According to r2SCAN+rVV10, MgC2 (P42/mnm) (remark: without LO-TO splitting) has a highest phonon wavenumber at q = 0 (without LO–TO splitting) of 1975 cm⁻¹.

At the HSE level, intermetallic Ti3Cu (Fm-3m) (remark: without LO-TO splitting) shows a highest phonon wavenumber at q = 0 (without LO–TO splitting) of 269 cm⁻¹.

At the r²SCAN level, Cd2Zn3Se3Te2 (R3m) (-1% biaxial strain in the (11-20) plane) (remark: without LO-TO splitting) shows a highest phonon wavenumber at q = 0 (without LO–TO splitting) of 234 cm⁻¹.

According to PET-OMat-S (machine-learned potential), Al5P4As (I-4m2) (remark: without LO-TO splitting) has a highest phonon wavenumber at q = 0 (without LO–TO splitting) of 466 cm⁻¹.

According to HISS, intermetallic V5Al (Cmmm) (at a pressure of 5 GPa) (remark: without LO-TO splitting) has a highest phonon wavenumber at q = 0 (without LO–TO splitting) of 414 cm⁻¹.

At the HSE level, the barium copper phosphide BaCu2P2 (P4/nmm) (remark: without LO-TO splitting) shows a highest phonon wavenumber at q = 0 (without LO–TO splitting) of 263 cm⁻¹.

According to HSE, the zirconium nickel phosphide ZrNi2P2 (I4/mmm) (remark: without LO-TO splitting) has a highest phonon wavenumber at q = 0 (without LO–TO splitting) of 487 cm⁻¹.

According to vdW-DF2, the magnesium zinc oxide MgZn4O5 (I-4m2) (remark: without LO-TO splitting) has a highest phonon wavenumber at q = 0 (without LO–TO splitting) of 575 cm⁻¹.